DFT results

Calculations on HoYO2Te (space group P21/m) with r²SCAN yield an average Bader charge of Ho of 2.08 e, an average Bader charge of Y of 2.13 e, an average Bader charge of O of -1.43 e and an average Bader charge of Te of -1.36 e. With HSE06, we obtain for C11H8N3NiS4 (space group P-1) a calculated lowest direct bandgap of 1.68 eV. Calculations on Y2RuAl3 (space group P63/mmc) with r²SCAN yield a minimum Al–Al interatomic distance of 2.67 Å, a Ru–Al nearest-neighbor distance of 2.68 Å and an Y–Al nearest-neighbor distance of 3.13 Å. With r²SCAN, we obtain for Pd₅YCaSi₂ (space group P4/mmm, #123) a CIELAB lightness L* of 82, a CIELAB a* of 1, a b* value of 12 and a colour coordinate C* (CIELAB) of 12. With r2SCAN+rVV10, we obtain for Al₂MgSe₄ (space group I-42m, #121) a ratio of bulk modulus to shear modulus of 2.06, a speed of sound (longitudinal) of 4.35 km/s, a shear sound velocity of 2.36 km/s, a Debye sound velocity vD of 2.63 km/s, a Debye characteristic temperature of 269 K and a κ_min of 0.59 W/(m K). Calculations on BaCuSn4 (space group Cmcm) with r²SCAN yield an average Bader charge of Ba of 1.19 e, an average Bader charge of Cu of -0.30 e and an average Bader charge of Sn of -0.22 e. With r²SCAN, we obtain for AlPt₆Ni₅ (space group C2/m, #12) an average Bader charge of Ni of 0.40 e, an average Bader charge of Pt of -0.70 e and an average Bader charge of Al of 2.20 e. With r²SCAN, we obtain for VLaBa₂O₆ (space group Fm-3m, #225) a heat of formation of -3.09 eV per atom. With r²SCAN, we obtain for ordered Ba₀.₁₂₅Sr₀.₈₇₅ (space group Fm-3m, #225) an atomic volume of 58.6 Å³ per atom. With r²SCAN, we obtain for CrCa₅N₅ (space group Pbcm, #57) a heat of formation of -1.09 eV per atom. Calculations on Ag₂BaSiTe₃S (space group Cm, #8) with r2SCAN+rVV10 shifted to the HSE06 gap yield an index of refraction at 589 nm along a principal axis tilted 20° from a of 2.84, an index of refraction at 589 nm for light polarized 59° from the c-axis of 3.16 and a refractive index at 589 nm for light polarized along b of 3.21. Calculations on SnRuMnNb (space group F-43m, #216) with r²SCAN yield a C11 of 202 GPa, a C12 of 158 GPa and a C44 of 86.6 GPa.